First-principles data

Crystal; Symmetry; Case; Theory; Remark; Result
Ga4Co4Fe4NbTa3; P-43m, cubic; at 4 GPa; r²SCAN; -; "density of states within about 0.4 eV of the Fermi level 0.471 states/eV per atom; spin polarisation near the Fermi level 74.11 %; largest spin moment on one atom 0.701 μB"
CrAsSiO; Pmmn, orthorhombic; spins up-up-down-down; MS0; doubtful: the cell may not be fully relaxed; "density of states within about 0.4 eV of the Fermi level 0.269 states/eV per atom; largest spin moment on one atom 3.568 μB"
SnPdMgLi; P-42m, tetragonal; -; r²SCAN; -; "density of states within about 0.4 eV of the Fermi level 0.271 states/eV per atom; energy relative to the F-43m order 54.43 meV/atom"
Pt2MnZr; I-4m2, tetragonal; spins parallel; AM05; -; "density of states within about 0.4 eV of the Fermi level 0.524 states/eV per atom; spin polarisation near the Fermi level -43.24 %; largest spin moment on one atom 3.346 μB"
Ni5Pt3Ge3Si5; Cm, monoclinic; at 9 GPa; GGA-PBEsol; -; density of states within about 0.4 eV of the Fermi level 0.291 states/eV per atom
Hf2ZrNbO8; P-42m; -; GGA-PBEsol; -; density of states within about 0.4 eV of the Fermi level 0.412 states/eV per atom
WTaSSe3; P-3m1, trigonal; -; r2SCAN+D3(BJ); -; density of states within about 0.4 eV of the Fermi level 0.316 states/eV per atom
Mn3GaVSe8; R3m; +1% biaxial strain in the (0001) plane; r2SCAN-L; doubtful; "density of states within about 0.4 eV of the Fermi level 0.334 states/eV per atom; spin polarisation near the Fermi level 33.07 %; largest spin moment on one atom 2.852 μB"